Simulation summary

When Mn2AgZn9 (111) (P4/mmm) is calculated with DFT (r2SCAN), the vacuum work function is 4.23 eV.